Calculated properties

formula  space group  system  theory  remark  integrated p spin density inside the atomic PAW sphere [electrons]
monoclinic HfO₂  -  Mn_{Hf} defect, charge 0, spin 3/2, about C1 symmetry, nucleus: O with 1 Mn at 1.86 Å and 2 Hf at 2.08 to 2.09 Å, 1.86 Å from the atom with the most spin  HSE06  -  -0.058
alpha-Al2O3  R-3c  Cl on O's site next to a vacancy of Al, charge +1, spin 1/2, about C1 symmetry, nucleus: O with 4 Al at 1.87 to 2.00 Å, 2.33 Å from the atom with the most spin  HSE06  the ground state is unsure  0.057
anatase TiO₂  I4₁/amd  N_{O} defect, charge 0, spin 1/2, about C2v symmetry, nucleus: O with 3 Ti at 1.93 to 1.99 Å, 2.75 Å from the atom with the most spin, mean of 4 alike  HSE06  this charge is never the stable one  0.029
alpha-quartz SiO₂  P3₂21  N_{O}-Ge_{Si} pair, charge +1, spin 1, about C1 symmetry, nucleus: O with 2 Si at 1.58 to 1.64 Å, 2.6 Å from the atom with the most spin  HSE06  -  0.058
beta-Si3N4  P63/m  Y on Si's site, charge +1, spin 1, about Cs symmetry, nucleus: N with 2 Si at 1.68 Å and 1 Y at 2.20 Å, 3.0 Å from the atom with the most spin  HSE06  -  0.021
InGaZnO₄  P2/m  Pt_{Ga} defect, Ga and Zn ordered in rows, charge +2, spin 1/2, about C1 symmetry, nucleus: O with 1 Pt at 1.85 Å and 2 Zn at 2.10 to 2.13 Å, 1.85 Å from the atom with the most spin  HSE06  -  0.155
HfZrO₄  Pc  V_{O}-Al_{Hf} pair, polar orthorhombic phase, Hf and Zr in alternate (001) planes, charge +2, spin 1/2, on the O site with 2 Hf and 2 Zr at a mean 2.19 Å, about C1 symmetry, nucleus: O with 1 Al at 1.96 Å, 1 Hf at 2.05 Å and 1 Zr at 2.19 Å, 2.39 Å from the atom with the most spin  HSE06  -  0.152
β-Ga₂O₃  C2/m  V_{O} defect, charge +1, spin 1/2, on the O site with 3 Ga at a mean 1.91 Å, about Cs symmetry, nucleus: O with 4 Ga at 1.87 to 2.07 Å, 1.87 Å from the atom with the most spin  HSE06  this charge is never the stable one  0.028
2H-AlN  -  B_{Al} defect, charge +1, spin 1/2, about Cs symmetry, nucleus: N with 1 B at 1.53 Å and 3 Al at 1.95 to 1.99 Å, 3.18 Å from the atom with the most spin  HSE06  -  0.014
wurtzite GaN  P6₃mc  V_{Ga}-Fe_{Ga} pair, charge -3, spin 5/2, about C1 symmetry, nucleus: N with 3 Ga at 1.91 to 1.94 Å and 1 Fe at 2.03 Å, 2.03 Å from the atom with the most spin  HSE06  -  0.076
alpha-quartz GeO₂  P3₁21  N_{O} defect, charge +1, spin 1, about C1 symmetry, nucleus: O with 2 Ge at 1.74 to 1.75 Å, 3.16 Å from the atom with the most spin  HSE06  a lower, rearranged state exists  0.008
wurtzite ZnO  -  V_{O}-V_{O} pair, charge +1, spin 1/2, about C1 symmetry, nucleus: O with 4 Zn at 1.95 to 1.99 Å, 1.95 Å from the atom with the most spin  HSE06  this charge is never the stable one  0.018
sinoite (Si₂N₂O)  -  V_{N} defect, charge 0, spin 1/2, about C1 symmetry, nucleus: O with 2 Si at 1.63 to 1.64 Å, 3.88 Å from the atom with the most spin  HSE06  a lower, rearranged state exists; the state is in doubt  0.009
tetragonal SrTiO₃  -  Cu_{Ti} defect, charge -1, spin 1, about C1 symmetry, nucleus: O with 1 Ti at 1.93 Å, 1 Cu at 1.97 Å and 4 Sr at 2.68 to 2.75 Å, 1.97 Å from the atom with the most spin, mean of 3 alike  HSE06  some of the distortion may be the host's own  0.129